Computed values

Ba₂Pt₆GaGe (space group R3̄m, No. 166) by r²SCAN -> lattice constant a 6.732 Å, lattice constant c 16.70 Å
CoPt₆In (space group Pmmm, No. 47), Fe at the Co position, on 1 of 4 sublattice sites by GGA-PBEsol -> lattice constant a 3.914 Å, lattice constant b 3.916 Å, lattice constant c 7.857 Å, mean distance from the doped site to its 12 nearest neighbours 2.728 Å, change in volume per atom 0.183 %
MnCo₃ (space group P6̄m2, No. 187) by GGA-PBEsol (remark: doubtful) -> lattice constant a 2.449 Å, lattice constant c 7.821 Å
ScOF (space group Fddd, No. 70) by r²SCAN -> lattice constant a 6.964 Å, lattice constant b 8.038 Å, lattice constant c 9.948 Å
Cd₈SSeTe₆ (space group R3m, No. 160) by HSE -> lattice constant a 4.545 Å, lattice constant c 89.13 Å
WMo₂Ge₄Si₂ (space group Fmm2, No. 42) by r²SCAN -> lattice constant a 4.648 Å, lattice constant b 8.062 Å, lattice constant c 13.93 Å
Ba3CaGe2O8 (space group P-3m1), Cl substituting for O (2-fold site), 1 in 16 by HSE -> lattice constant a 5.900 Å, lattice constant c 8.085 Å, mean distance from the doped site to its nearest neighbour 2.808 Å, change in volume per atom 7.876 %
CaWO₄ (space group C2/c, No. 15) by r²SCAN -> lattice constant a 7.434 Å, lattice constant b 11.36 Å, lattice constant c 5.258 Å